DFT results

1. Ga3AlN4 (space group P63mc): hybrid DFT (HSE06) volume per atom 11.1 Å^3/atom
2. RuY2O6 (space group C2/c): r2SCAN+rVV10 volume per atom 12.5 Å^3/atom
3. Cu3V5Nb2 (space group P4/mmm): DFT (r2SCAN) volume per atom 14.2 Å^3/atom
4. GaGeSb (space group Pmma): r2SCAN+rVV10 heat of formation -0.03 eV per atom
5. CrIn2O3 (space group P-3): r2SCAN+U (remark: the magnetic order is undecided) largest atom-resolved magnetic moment 2.47 Bohr magnetons, μ_0M_s 0.41 T, magnitude of the spin polarization at the Fermi level 4 %, energy gain of the FM state over the most stable alternative spin configuration 0.0 meV per magnetic atom
6. NbLuO3 (space group P2_1): DFT (r2SCAN) ρ_calc 8.61 g cm⁻³, decomposition energy ΔEd (compound minus competing phases) -44 meV atom⁻¹, E_coh per atom 7.15 eV per atom
7. Fe8Ge2Si9 (space group P4/mmm), double counting: fixed, bands: r2scan, kelvin: 600: r2SCAN+DMFT at 600 K with a fixed double counting, paramagnetic band gap of the paramagnetic state from DMFT 0.0 eV, m*/m_DFT from DMFT 1.12
8. W8Cu10O29 (space group C2/m): hybrid DFT (HSE06) calculated band gap 1.05 eV
9. BO (space group Pnnm): r2SCAN+rVV10 magnetic moment 0.00 μ_B/atom
10. NbBiSrO5 (space group P4/mmm): DFT (r2SCAN) magnetic moment 0.00 μ_B/atom
11. Re3Ge (space group Pm-3n): DFT (r2SCAN) ρ_calc 17.88 g cm⁻³, E_coh per atom 6.11 eV per atom, total density of states (TDOS) at EF 0.955 per eV per atom
12. AgCaAs (space group Pnma): r2SCAN+rVV10 shear elastic modulus 41 GPa, Young's modulus (Y) 102 GPa